Relaxed structures from a DFT study of the recoil ejection of HfCl from the surface of aminated monoclinic HfO2(001), with 3.8 bridging NH2 and 3.8 bridging OH per nm², then modified (NH2 replaced by Cl: 3.8 per nm²)

They can include metastable forms, forms that only their symmetry keeps from distorting, and reference structures, such as a clean host or a free molecule. Many lattices were held, and may come from another functional. Learned potentials proposed many of the starting structures, and made any amorphous part.

A slab (4 Cl, 16 H, 32 Hf, 4 N and 64 O atoms), relaxed in r2SCAN with the first 40 atoms held:
120
Lattice="10.179 0 0 0 10.3684 0 0 0 26.5" pbc="T T F"
H 9.373 1.047 2
H 4.284 1.05 2.001
H 4.287 6.232 2
H 9.374 6.232 2.001
H 3.098 2.048 2.49
H 8.188 2.046 2.488
H 3.101 7.231 2.486
H 8.187 7.23 2.488
N 3.767 1.36 2.815
N 8.857 1.359 2.814
N 3.769 6.543 2.813
N 8.856 6.543 2.814
O 4.429 3.962 3.258
O 9.518 3.962 3.258
O 4.428 9.146 3.258
O 9.518 9.146 3.258
H 0.518 0.019 3.366
H 5.608 0.019 3.365
H 0.519 5.203 3.365
H 5.607 5.203 3.369
O 1.145 0.739 3.639
O 6.234 0.739 3.64
O 1.146 5.925 3.638
O 6.234 5.923 3.642
Hf 2.993 4.974 4.156
Hf 8.082 4.974 4.157
Hf 2.992 10.159 4.157
Hf 8.082 10.158 4.157
Hf 5.071 2.413 4.382
Hf 10.161 2.412 4.382
Hf 5.071 7.597 4.382
Hf 10.16 7.596 4.382
O 1.775 3.385 4.637
O 6.864 3.384 4.637
O 1.775 8.568 4.637
O 6.864 8.569 4.637
O 3.574 1.24 5.471
O 8.664 1.239 5.471
O 3.574 6.424 5.47
O 8.663 6.423 5.471
O 4.034 3.895 5.774
O 9.124 3.895 5.773
O 4.037 9.081 5.772
O 9.127 9.08 5.772
O 0.778 1.705 6.32
O 5.867 1.706 6.322
O 0.78 6.885 6.321
O 5.868 6.887 6.324
Hf 2.459 2.78 6.642
Hf 7.548 2.78 6.642
Hf 2.455 7.972 6.642
Hf 7.545 7.973 6.642
Hf 4.715 0.219 7.093
Hf 9.805 0.219 7.093
Hf 4.711 5.402 7.091
Hf 9.8 5.401 7.091
O 1.342 4.321 7.329
O 6.433 4.323 7.328
O 1.354 9.529 7.312
O 6.444 9.53 7.312
O 3.139 1.343 8.043
O 8.228 1.342 8.042
O 3.135 6.527 8.04
O 8.224 6.526 8.041
O 3.622 3.847 8.348
O 8.711 3.847 8.347
O 3.625 9.039 8.337
O 8.714 9.039 8.337
O 0.351 0.854 8.981
O 5.438 0.851 8.984
O 0.346 6.028 8.966
O 5.434 6.025 8.969
Hf 2.062 4.953 9.256
Hf 7.151 4.952 9.256
Hf 2.079 10.166 9.257
Hf 7.168 10.165 9.257
Hf 4.264 2.36 9.697
Hf 9.352 2.36 9.695
Hf 4.26 7.541 9.665
Hf 9.349 7.54 9.665
O 0.932 3.411 9.931
O 6.027 3.405 9.928
O 0.945 8.584 9.857
O 6.037 8.581 9.855
O 2.764 1.22 10.625
O 7.853 1.22 10.624
O 2.74 6.395 10.622
O 7.829 6.394 10.623
O 3.209 3.91 10.979
O 8.301 3.911 10.977
O 3.239 9.091 10.974
O 8.329 9.09 10.974
O 5.036 1.746 11.625
O 10.125 1.742 11.623
O 5.04 6.906 11.556
O 10.133 6.901 11.554
Hf 1.568 8.029 11.783
Hf 6.656 8.029 11.783
Hf 1.571 2.886 11.882
Hf 6.666 2.885 11.883
Hf 3.92 5.372 12.238
Hf 9.008 5.373 12.239
Hf 3.97 0.166 12.254
Hf 9.061 0.163 12.254
O 0.629 9.576 12.435
O 5.718 9.578 12.432
O 0.542 4.423 12.472
O 5.635 4.427 12.457
O 2.521 1.508 13.125
O 7.606 1.495 13.123
O 2.698 6.935 13.148
O 7.795 6.941 13.149
H 2.863 7.266 14.043
H 7.977 7.298 14.031
H 2.48 1.488 14.09
H 7.561 1.471 14.089
Cl 3.117 4.192 14.226
Cl 8.181 4.177 14.211
Cl 3.552 9.589 14.495
Cl 8.648 9.586 14.501
